Simulation summary

Within DLPNO-CCSD(T)/CBS//B3LYP-D4 plus ωB97M-V/SMD solvation, the aq. reaction producing SiF2(OH)(SiH3) + SiH4 from SiF2(SiH3)2 + H2O (un-ionized molecules at 1 M in pure water, without explicit solvation) (remark: checked against only a few measurements) is found to have a Gibbs energy of reaction at 25 °C of -129.5 kJ/mol.

the dissociation of Si(CF3)Cl2⁻ into Si(CF3)Cl and Cl⁻ in the gas phase was studied in ωB97M-V//ωB97X-D3(BJ) (remark: not checked against measurements), where its dissociation energy at 0 K equals 2.69 eV.

An O atom (bonded to 1 In, 1 Ga and 1 Zn at 1.81 to 2.20 Å) in amorphous InGaZnO4 with a low mass density of 5.24 g cm⁻³ (defect-free, melt-quenched sample 1) was studied in r2SCAN with semicore states (remark: such values missed their lab check; a learned potential made the glass), where its quadrupole coupling C_Q of ¹⁷O equals 3.36 MHz.

Within PBEsol, the (112) surface of NiSi2 (fluorite structure, unreconstructed, terrace ending in a whole Si-Ni-Si layer, vicinal to (111), third lowest-energy edge termination in PBEsol at midway chemical potentials, whose least coordinated atom is Ni with 4 neighbours, with 1 fewer Si atom per period than the crystal and its terraces would have) (remark: not checked against measurements) is found to have a work function of 4.51 eV.

A Zn atom (bonded to 4 O; 3.71 Å from the defect) at an O vacancy (charge 0; the missing O was bonded to 1 In and 3 Zn; nearest metals Zn at 1.8 Å, Zn at 1.8 Å, Zn at 1.8 Å, In at 2.2 Å and Zn at 3.1 Å) in a-InZnO (In:Zn = 1:3) was studied in r²SCAN (remark: such values missed their lab check; a learned potential made the glass; includes a lasting rearrangement of the glass), where its quadrupole coupling C_Q of ⁶⁷Zn equals 21.8 MHz and its field-gradient asymmetry η equals 0.57.

Within rev-vdW-DF2 on r2SCAN+rVV10 geometries, Ni single atom on defective free-standing 1H-WSe2 monolayer with one missing W atom (remark: not checked against measurements; the saddle is unconfirmed; assumes that the spin changes freely; leaving the opening costs more) is found to have a barrier to pass through the sheet from where it lands (from above) of 0.40 eV and a barrier to pass through the sheet from where it lands (from below) of 0.40 eV.

Within optB88-vdW//rev-vdW-DF2, the decomposition of chemisorbed or physisorbed AlClI3 to surface-bound AlClI2 and I on Al/Co-terminated CoAl(110) (remark: the same calculation in rev-vdW-DF2 missed its lab check; the saddle is mainly another motion than the bond's breaking) is found to have an activation barrier from the adsorbed reactant of 0.10 eV.

Within r2SCAN+rVV10, Zr-substituted HfO2 (monoclinic, P21/c) with a Zr cation fraction of 75% (zero external stress, random alloy modelled by one Zr24Hf8O64 SQS) is found to have a mean static permittivity (at fixed strain) of 19.1, a lowest principal static permittivity (at fixed strain) of 15.6, a middle principal static permittivity (at fixed strain) of 20.0 and a highest principal static permittivity (at fixed strain) of 21.8.

Within ωB97M-V//ωB97X-D3(BJ), the dissociation of HfI3⁻ into HfI2 and I⁻ in the gas phase (remark: not checked against measurements; a ground state's spin is unsure; spin-contaminated) is found to have a dissociation energy at 0 K of 2.06 eV.

Within rev-vdW-DF2, the reaction Mo(PhMe)2* → Mo(cyclo[C(CH2)CHCHCHCHCH])(PhMe)* + H* on Mo(110) (remark: this method puts whole depositions too far uphill) is found to have a reaction energy (each species adsorbed separately) of -3.57 eV.

Within transition-state theory on r2SCAN+rVV10, the etch step (*O)2SiF2 + CHF3(g) → (*O)SiF3 + *OCHF2 (CHF3 breaking the Si-O back bond; once the site has reacted with 1 HF) on α-cristobalite SiO2(101) slab terminated with F at an areal density of 4.9 nm⁻² (supercell cross-section 1.63 nm²) (remark: this method missed its lab check on barriers) is found to have a log10 of the rate of crossing the barrier in s⁻¹ (from the gas at 1 Torr, per free site, 25 °C) of -39.2, a log10 of the rate of crossing the barrier in s⁻¹ (from the gas at 1 Torr, per free site, 250 °C) of -21.8, a log10 of the rate of crossing the barrier in s⁻¹ (from the gas at 1 Torr, per free site, 600 °C) of -12.3, a log10 of the rate constant of crossing the barrier in s⁻¹ (from the adsorbed state, 25 °C) of -32.8, a log10 of the rate constant of crossing the barrier in s⁻¹ (from the adsorbed state, 250 °C) of -13.8 and a log10 of the rate constant of crossing the barrier in s⁻¹ (from the adsorbed state, 600 °C) of -3.6.

the isolated neutral Cr–Tc diatomic system (lowest-lying state found, measured from the free-atom dissociation limit) was studied in scalar-relativistic ωB97M-V (remark: not checked against measurements), where its interaction energy (1.2 Å apart) equals 30.84 eV, its interaction energy (1.3 Å apart) equals 16.32 eV, its interaction energy (1.4 Å apart) equals 7.947 eV, its interaction energy (1.5 Å apart) equals 3.464 eV, its interaction energy (1.6 Å apart) equals 1.175 eV and its interaction energy (1.8 Å apart) equals -0.482 eV.

Within RPBE ΔSCF on r2SCAN+rVV10 geometries, bare, unpassivated (110) IrO2 (remark: its lab check passed, but had no case like this; the thin slab distorts) is found to have a core-level O 1s binding energy (interior line, in the bulk, from the Fermi level, calibrated to one measured line) of 530.30 eV.

Ru(cyclo[C(CHCH3)CHCHCHCH])(EtCp) adsorbed on Ru(0001) was studied in rev-vdW-DF2, where its net Bader charge on the adsorbate equals -0.34 e, its work function change on adsorption (one adsorbate per 1.59 nm²) equals -1.36 eV and its highest harmonic wavenumber of the adsorbate equals 3144 cm-1.

The initial uptake of dicarbonyl(cyclopentadienyl)(ethyl)ruthenium with no inhibitor on (2×1)-reconstructed Si(100) with each dimer atom capped by a single H compared with amorphous SiO2 bearing 4.1 OH/nm² (p_precursor = 10 Pa) was studied in transition-state theory on ωB97M-V//r2SCAN+rVV10 (no better than guessing on published processes) (remark: r2SCAN+rVV10 missed its lab check on sticking probabilities; first steps on ideal surfaces, not a film's selectivity; one patch of a glass that a learned potential made; the slab has a lower form; this approach missed its lab check on selectivity; uptake on SiO2 is rough), where its log10 of the uptake rate on H-terminated Si over that on SiO2 (150 °C) equals -17.8, its log10 of the uptake rate on H-terminated Si over that on SiO2 (250 °C) equals -14.2 and its log10 of the uptake rate on H-terminated Si over that on SiO2 (350 °C) equals -11.8.

CsCl-type RuSi(110) slab with Ru/Si termination and a CHC adsorbate layer (cell cross-section 0.97 nm^2) was studied in rev-vdW-DF2 (remark: not checked against measurements; the surface itself rearranges), where its mean formation energy per adsorbate (11.3 per nm², against CH4(g) and H2(g)) equals 4.25 eV.